Calculated properties

When Zn at the Σ3 (110) twist grain boundary in bcc Mo (one solute atom per 0.84 nm²) is calculated with RPBE (remark: the same calculation in r2SCAN missed its lab check), the segregation energy from a substitutional site in bulk Mo (negative if bound) (most stable site) is -0.12 eV. We ran BEEF-vdW on rev-vdW-DF2 geometries on an ordered monolayer of the alkene C12H7F17 (Si-H* + R-CH=CH2 → Si-CH2CH2R*, R = 1H,1H,2H,2H-perfluorodecyl) on Si(111), with one H on each top Si atom (remark: not checked against measurements; a small difference, which magnifies errors) and found that its reaction energy per added molecule (on going from 2.23 to 2.61 per nm², negative if favourable) is -2.0 eV and its reaction energy per added molecule (on going from 2.61 to 3.13 per nm², negative if favourable) is -2.2 eV. When an Al atom (bonded to 6 O at 1.74 to 2.07 Å; 5.8 Å into the amorphous Al2O3 from the interface at the C face (000-1) of 4H-SiC) in a stack of Al2O3/4H-SiC(0001) is calculated with PBEsol ΔSCF on HSE06 geometries (remark: atoms' shifts narrowly missed their lab check; one small model of the interface; the frozen core made Al's shifts 12% off in test molecules), the core-level Al 2p binding-energy shift (relative to the mean line inside the amorphous Al2O3) is -0.44 eV, the initial-state part of the Al 2p shift (relative to the mean line inside the amorphous Al2O3) is -0.38 eV and the final-state (screening) part of the Al 2p shift (relative to the mean line inside the amorphous Al2O3) is -0.06 eV. We ran rev-vdW-DF2 on Ti(C6H6)/TiSi(210) (Si termination, lattice parameters b < c < a) and found that its shortest bond from adsorbate Ti to surface Si is 2.43 Å, its shortest bond from adsorbate Ti to surface Ti is 2.95 Å, its shortest bond from adsorbate C to surface Ti is 2.56 Å, its longest Ti-C bond length within the adsorbate is 2.38 Å and its longest C-C bond length within the adsorbate is 1.46 Å. When the reaction O-H* + Ru(EtCp)2 → O-Ru(EtCp)* + EtCpH (Ru(EtCp)2 = bis(ethylcyclopentadienyl)ruthenium) at a full inhibitor layer of (dimethylamino)trimethylsilane (bound by SiMe3(NMe2) + H* → SiC3H9* + C2H7N; 2.0 per nm²), less one molecule per cell, on β-phase Si3N4(0001) covered by 6.0 OH and 6.0 NH per nm² (1.50 nm² surface unit cell, gas-phase pressure of 10 Pa) is calculated with transition-state theory on rev-vdW-DF2//r²SCAN+rVV10 (remark: not checked against measurements; from a constrained structure, not a true saddle; the slab has a lower form; with estimated vibrations), the log10 of the net rate per site in s⁻¹, ignoring competing reactions (150 °C) is -15.0, the log10 of the net rate per site in s⁻¹, ignoring competing reactions (250 °C) is -11.1 and the log10 of the net rate per site in s⁻¹, ignoring competing reactions (350 °C) is -8.5. When the reaction Ti* + SiCl4(g) → [1 Si in Ti's place]* + TiCl4(g) at a top Ti atom (originally bonded to 5 O) on bare anatase TiO2(101) (surface unit cell of 1.55 nm²) is calculated with HSE06-D3(BJ)//r²SCAN+rVV10 (remark: not checked against measurements), the reaction energy of the conversion is 0.21 eV. We ran r2SCAN on fluorine substituting for oxygen paired with hydrogen at an interstitial site in beta-gallium oxide [C2/m] (charge 0, at a 3-fold site of O, C1 symmetry, local vibrational mode: the highest of 3, mainly a stretch of Ga-H) (remark: rough, as the stretch pulls hard on its neighbours) and found that its harmonic wavenumber is 1830 cm-1 and its harmonic wavenumber (D in place of the defect's H) is 1306 cm-1. When the electron-impact fragmentation of WCl5(NH2) gas into the anion WCl5⁻ and the cation NH2⁺ is calculated with B2GP-PLYP-D3(BJ)//ωB97X-D3(BJ) (remark: not checked against measurements), the thermochemical threshold energy at 0 K is 10.28 eV.